When a (001)-oriented ZrPdSb surface (Pnma) (11.9-Å-thick slab) is calculated with DFT-r2SCAN, the average distance from each atom to its closest neighbor is 2.740 angstrom, the film thickness measured between the outermost atomic centers is 10.49 angstrom and the closest atom–atom distance is 2.650 angstrom. When Te substituting for Se (site 1 of 2) in 4Hb-TaSe2 (P63/mmc) (1 in 24) is calculated with HSE06+D3(BJ), the D(E) averaged from about 0.4 eV below to about 0.4 eV above E_F is 0.424 states/eV per atom. We ran DFT-r2SCAN on the (110) surface of Mg4ZnGa (P4/mmm) (6.9 Å film) (remark: doubtful) and found that its D(E) averaged from about 0.2 eV below to about 0.2 eV above E_F is 0.443 states/eV per atom. We ran SG4 on a neutral Zn-on-Ga antisite in Cu9ZnGa2 (P4/mmm) (48-atom cell, from the pure elements) (remark: doubtful: it includes the strain energy of another functional's geometry) and found that its formation energy is 0.2 eV. We ran DFT-PBEsol on the Cl_N defect (site 4 of 7) in Ta₂Nb₃V₂N₇ (P3m1) (4.76% Cl substitution) (remark: doubtful) and found that its net μ_spin per cell is 0.234 μ_B and its largest single-site spin moment (m_max) is 0.057 μ_B. We ran r2SCAN-L on the In_Se[0] defect (3-fold site) in Ir₄InSe₈ (I4̄m2) (cell size N_atoms = 26) and found that its D(E) averaged from about 0.4 eV below to about 0.4 eV above E_F is 0.235 states/eV per atom. We ran SevenNet-l3i5 (machine-learned potential) on Hf₄TiC₂N₃ (Immm) and found that its softest optical mode frequency at q = 0 (negative if unstable) is 98.10 cm⁻¹. When a (101̄0)-oriented MgRuAs surface (P6̄2m) (17.3-Å-thick slab) is calculated with DFT-HSE06, the computed band-gap energy is 0.0 eV. We ran HSE06+D3 on a nanosheet of Li₂PdBr₆ (P3̄1m) (4L) and found that its computed band-gap energy is 2.2 eV. We ran SevenNet-l3i5 (machine-learned potential) on La substituting for Sr in SrGeOSe2 (P212121) (1 in 8) and found that its substitution energy E_sub is -0.9 eV. We ran rVV10 on a nanosheet of As₂O₃ (C2) (4L) and found that its direction-averaged hole mass m_h (harmonic mean) is 1.335 m_e. When the V_As[0] defect (site 2 of 2) in Al₅As₃Se₃ (Pm) (cell size N_atoms = 33) is calculated with DFT (LDA) (remark: doubtful: the moment doesn't fit the electron count, so bands are partly filled on this k-mesh), the net μ_spin per cell is 0.719 μ_B and the largest single-site spin moment (m_max) is 0.063 μ_B.